Simulation summary

* a-InGaZnO4 (low density, 5.53 g/cc), O atom (bonded to 1 In and 3 Zn; 2.82 Å from the defect) at interstitial H (charge +1; as a hydroxyl; nearest metals Zn at 2.4 Å, Zn at 2.4 Å, Zn at 2.4 Å, Ga at 2.4 Å and In at 2.7 Å): r2SCAN (remark: not checked against measurements; a learned potential made the glass; without the cell's charged background, about 0.2 eV higher per unit of positive charge; with the core hole its sign may differ) initial-state O 1s binding-energy shift (relative to its element's mean in the defect-free film) 0.47 eV, initial-state O 1s binding-energy shift (relative to the same atom without the defect) 0.06 eV